Y2Ir4CuSi3 (P-4m2) | r²SCAN | resistivity times mean free path along worst axis: 35.8 ×10⁻¹⁶ Ω m²
Sr2CaZn3 intermetallic (No. 123) | r²SCAN | resistivity times mean free path along worst axis: 18.1 ×10⁻¹⁶ Ω m²
Ca2Pt2Bi (C2/c) | r²SCAN | resistivity times mean free path along worst axis: 45.5 ×10⁻¹⁶ Ω m²
VW5Cr4 (P4/mmm) | r²SCAN | resistivity times mean free path along worst axis: 13.6 ×10⁻¹⁶ Ω m²
URh5Zn2 intermetallic (No. 139) | r²SCAN | resistivity times mean free path along worst axis: 56.5 ×10⁻¹⁶ Ω m² | spin polarisation of current: -37 %
lanthanum bismuth nitride (La3BiN) (No. 194) | r2SCAN+rVV10 | resistivity times mean free path along worst axis: 26.1 ×10⁻¹⁶ Ω m² | spin polarisation of current: -9 %
scandium vanadium carbide (Sc3VC4) (No. 71) | r²SCAN | resistivity times mean free path along worst axis: 46.9 ×10⁻¹⁶ Ω m²
manganese cobalt arsenide (MnCoAs2) (No. 26) | r²SCAN | resistivity times mean free path along worst axis: 45.2 ×10⁻¹⁶ Ω m²